hexagonal-diamond Ge (P63/mmc), +0.5% uniaxial strain along [11-20] by revPBE → lowest zone-centre optic mode frequency (negative when imaginary) 52.14 cm-1
Tl2DyCuCl6 (Fm-3m), on the lattice of Cs2DyCuCl6 by DFT-r2SCAN → magnetic moment 0.50 Bohr magnetons per atom
SrPbHfTiO6 (Pmm2) by B3LYP → calculated E_gap 4.08 eV
Ni3Pt (Fm-3m) by DFT-PBE → D_calc 12.50 g cm⁻³, average nearest-neighbor distance 2.520 Å, a 5.820 Å, ⟨dNN⟩ (Pt site, 8-fold coordination) 2.520 Å
Ru4Ni4Ge3Si5 (Pm) by DFT-r2SCAN → calculated E_gap 0.00 eV
PbHgAsBr (R3m) by PET-OMAD-S (machine-learned potential) → enthalpy of formation -0.15 eV atom⁻¹
BaPbTi2O6 (P4/mmm), -1% biaxial strain in the (110) plane by MACE-MPA-0+D3(BJ) (machine-learned potential) → cell volume per atom 12.4 Å^3/atom
Sc2Se2Te, free-standing 2D crystal by DFT-PBEsol (remark: doubtful) → IP 5.27 eV